First-principles data

| Compound | Symmetry | Case | Functional | Remark | Result | experimental value |
|---|---|---|---|---|---|---|
| AlNi2Ga | Fm-3m | - | WC | - | volume 12 Å^3/atom | - |
| cubic perovskite HfCaO3 | Pm-3m | at 12 GPa | DFT (LDA) | - | calculated smallest valence-to-conduction band gap at the same k-point 3.716 eV | - |
| NbTaO4 | Cmmm | - | SevenNet-0 (machine-learned potential) | without LO-TO splitting | maximum zone-center phonon frequency (no LO-TO splitting) 601 1/cm | - |
| Li6AsO5Cl | F-43m | - | SevenNet-l3i5 (machine-learned potential) | without LO-TO splitting | maximum zone-center phonon frequency (no LO-TO splitting) 790 1/cm | - |
| GaSc2YN4 | R3m | - | PET-MAD-S 1.6 (machine-learned potential) | - | volume 12 Å^3/atom | - |
| InAgTe2 | P3m1 | - | DFT-PBEsol | - | formation energy -0.2 eV per atom | InAgTe2 (I-42d): formation enthalpy = -123 kJ/mol |
| Mn3Ge | P63/mmc | +3.6% biaxial strain in the (10-10) plane | DFT-PBE | - | net magnetization 1.3 μ_B/atom | unstrained Mn3Ge (D0_22, I4/mmm): saturation moment per atom = 0.23 μB (298 K, composition Mn3.4Ge) |
| LiF | - | -1% uniaxial strain along [001] | MACE-MPA-0 (machine-learned potential) | - | E_strain 0.259 meV/atom; tension-positive uniaxial stress -0.975 GPa | - |
| CoPdSi2 | P21 | +2.4% uniaxial strain along [100] | DFT-PBEsol | - | volume 12 Å^3/atom | - |
| rock-salt YN | Fm-3m | - | DFT-PBEsol | doubtful: the gap is so narrow that the bands may be crossed or inverted | calculated band gap 0.1 eV | band gap = 1.5 eV |
| ThCN | C2/m | - | DFT (r2SCAN) | - | volume 17 Å^3/atom | - |
| NbKH3 | Pm-3m | - | DFT (r2SCAN) | - | lowest q = 0 optical phonon frequency ν_opt (minus sign if imaginary) 183.0 1/cm | - |
| LiMnAsO4 | Pnma | - | DFT (r2SCAN) | - | largest local spin magnetic moment μ_spin 4.570 μ_B | - |
| FeHfSr2O6 | Fm-3m | - | DFT-PBEsol | - | density of states N(E) averaged over approximately E_F ± 0.2 eV 0.372 states/eV per atom; spin polarization P close to the Fermi level -100 %; largest local spin magnetic moment μ_spin 1.655 μ_B | - |
| TaWMo2Se8 | Pmm2 | +3% biaxial strain in the (010) plane | GFN1-xTB (tight binding) | - | volume 20 Å^3/atom | - |
| TiCoF6 | Fm-3m | -4.5% biaxial strain in the (001) plane, other dimensions held | DFT-PBEsol | not the ground state | density of states N(E) averaged over approximately E_F ± 0.2 eV 0.700 states/eV per atom; spin polarization P close to the Fermi level -100 %; largest local spin magnetic moment μ_spin 2.511 μ_B; E_strain 55.95 meV/atom; mean in-plane stress (negative in compression) -16.26 GPa | - |